Calculated properties

formula & symmetry & system & method & remark & classical barrier for electron capture at charge state -1 (configuration-coordinate diagram) [eV] & Marcus electron-capture barrier, q = -1 [eV] & hole capture barrier from Marcus theory (initial charge state -2) [eV] \\
\hline
α-aluminium oxide & R-3c & C$_{\mathrm{O}}$–V$_{\mathrm{O}}$, net spin 1 μB at charge -1 and 0 μB at charge -2, in a metastable form at charge -1 & HSE06 & such barriers missed their lab check, and real ones can be far lower & 0.65 & 0.69 & 2.26 \\